monoclinic IGZO [P2/m], Mg$_\text{Zn}$-V$_\text{Zn}$ pair, ordered cations, spin moment of 1 μB in the +1 charge state and 0 μB in the 0 charge state
functional: r2SCAN
remark: one charge is never the lowest (negative U); the spin is unsure
mass-weighted displacement ΔQ between the charge states (+1/0): 3.44 amu^½ Å
largest displacement of an atom between the charge states (+1/0): 0.31 Å

Si(100)-(2×1) with two H atoms per dimer, one at each end, N atom (in NO; bonded to O, and to 2 Si of the surface) of reacted NO (inserted into a surface Si-Si bond), adsorbed at a surface density of 0.85 × 10¹⁴ per cm²
functional: PBEsol ΔSCF on r2SCAN+rVV10 geometries
remark: its lab check passed, but had no case like this; other products may be lower; less sure, as electrons probably drifted into a level that the hole pulls down
core-level N 1s binding energy (from the vacuum level of the adsorbate-free surface, calibrated to one measured line): 403.84 eV